Computed values

gaseous Nb(NtBu)(OH)2, name: (tert-butylimido)dihydroxoniobium by G0W0@ωB97X-D3(BJ)//ωB97X-D3(BJ) (remark: not checked against measurements) => BE of occupied level 13 (levels counted from the highest, degeneracies grouped) 15.2 eV, BE of occupied level 14 (levels counted from the highest, degeneracies grouped) 16.6 eV, BE of occupied level 15 (levels counted from the highest, degeneracies grouped) 17.5 eV, BE of occupied level 16 (levels counted from the highest, degeneracies grouped) 22.3 eV, BE of occupied level 17 (levels counted from the highest, degeneracies grouped) 22.5 eV, BE of occupied level 18 (levels counted from the highest, degeneracies grouped) 26.4 eV
hydroxylated β-Ga2O3(010), with 5.8 terminal OH and 5.8 bridging OH per nm², reaction O-H* + SiCl4 → O-SiCl3* + HCl (first ligand exchange), 1.37 nm² cell by r2SCAN+rVV10 => vibrational zero-point contribution to the saddle-point energy relative to the reactants at infinite separation 0.03 eV, change in zero-point energy from isolated reactants to isolated products -0.11 eV